DFT results

compound	space group	case	theory	remark	result
θ-alumina	C2/m	Si-H pair (Si_Al–H_i)	r2SCAN	at or just beyond a band edge in HSE06	charge-state transition level (0/2-) referenced to the VBM 5.92 eV
Ca2SrSe3	P-3m1	vacant Ca site (VCa)	r2SCAN+rVV10 with HSE06 band edges	-	charge-state transition level (-/2-) referenced to the VBM 0.87 eV; charge-state transition level (-/2-) under the CBM 2.10 eV